DFT results

Within r2SCAN, Li1 Se2 Y1 in P3m1 is found to have a ΔEf of -1.94 eV per atom.
Bi1 Cl1 O2 Zn1 in P21 was studied in HSE06+D3, where its ΔEf equals -1.31 eV per atom.
Within r2SCAN, LaYO2Cl2 in Pmma is found to have a ΔEf of -3.46 eV per atom.
YScH3 in Fd-3m was studied in r2SCAN, where its ΔEf equals -0.65 eV per atom.